Calculated properties

BaAl2S4 [P4/nbm]
functional: r2SCAN+rVV10
heat of formation: -1.73 eV per atom

Fr$_6$PbF$_8$ [R$\bar{3}$, No. 148]
functional: r²SCAN
heat of formation: -2.69 eV per atom

NaCa$_2$YBr$_8$ [P2/m, No. 10]
functional: r2SCAN+rVV10
heat of formation: -2.14 eV per atom

Na$_3$Pa$_3$UN$_8$ [R$\bar{3}$m, No. 166]
functional: r²SCAN
heat of formation: -1.41 eV per atom

CaRhPdAs$_2$ [I$\bar{4}$m2, No. 119]
functional: r²SCAN
heat of formation: -0.78 eV per atom

ScHfPdPt [F$\bar{4}$3m, No. 216]
functional: r²SCAN
heat of formation: -0.98 eV per atom

ZrRu$_6$P$_4$ [P$\bar{6}$m2, No. 187]
functional: r²SCAN
heat of formation: -0.78 eV per atom

YAuIn$_2$ [Cmcm, No. 63]
functional: r²SCAN
heat of formation: -0.63 eV per atom

LaYS$_2$ [R$\bar{3}$m, No. 166]
functional: r²SCAN
heat of formation: -2.35 eV per atom

RbUTiO$_5$ [C2/c, No. 15]
functional: r2SCAN+U
heat of formation: -3.17 eV per atom

LaAg$_6$Si$_2$ [P4/mmm, No. 123]
functional: r²SCAN
heat of formation: -0.23 eV per atom

TlCuCrCl$_6$ [C2, No. 5]
functional: r2SCAN+U+rVV10
heat of formation: -1.10 eV per atom

Co$_3$Ni [C2/m, No. 12]
functional: r²SCAN
heat of formation: 0.02 eV per atom

Ba$_2$BeUS$_5$ [Cmc2$_1$, No. 36]
functional: r2SCAN+rVV10
heat of formation: -1.96 eV per atom

Ag$_4$Au$_3$Ga$_2$ [C2/m, No. 12]
functional: r²SCAN
heat of formation: -0.07 eV per atom

Pt$_4$Sn$_5$ [P6$_3$/mmc, No. 194]
functional: r²SCAN
heat of formation: -0.54 eV per atom

La$_2$Pd$_3$As [Fmmm, No. 69]
functional: r²SCAN
heat of formation: -1.03 eV per atom

TiMo$_5$Al$_2$ [P$\bar{4}$m2, No. 115]
functional: r²SCAN
heat of formation: -0.28 eV per atom

VCu$_5$Zn$_4$ [P4/mmm, No. 123]
functional: r²SCAN
heat of formation: -0.07 eV per atom

SrPd$_2$GeSb [P4/nmm, No. 129]
functional: r²SCAN
heat of formation: -0.78 eV per atom

Sc$_4$RhGa$_2$Al [R$\bar{3}$m, No. 166]
functional: r²SCAN
heat of formation: -0.68 eV per atom

Ba$_2$AlCrTe$_5$ [Cmc2$_1$, No. 36]
functional: r2SCAN+rVV10
heat of formation: -1.19 eV per atom

K$_2$LaBiO$_4$ [P2/m, No. 10]
functional: r²SCAN
heat of formation: -2.14 eV per atom

Nb$_2$Cr$_3$Mn [P6$_3$/mmc, No. 194]
functional: r²SCAN
heat of formation: 0.12 eV per atom